Simulation summary

[HSE06] Zn2SnO4 (P4122), Zr on Sn's site (remark: this charge state isn't settled): nearest-neighbour Zr–O distance, charge state +2 = 2.01 angstrom, zirconium displacement from the lattice site in the +2 charge state = 0.28 angstrom, nearest-neighbour Zr–O distance, charge state 0 = 2.02 angstrom, zirconium displacement from the lattice site in the 0 charge state = 0.09 angstrom